First-principles data

Within HSE06, interstitial H next to interstitial N in monoclinic HfO2 (P21/c) (net spin 0 μB at charge 0 and 1 μB at charge -1) (remark: one charge is never the lowest (negative U); such energies were too low in their lab check) is found to have a vertical optical ionization energy, electron to the conduction band, initial charge state -1 of 4.79 eV.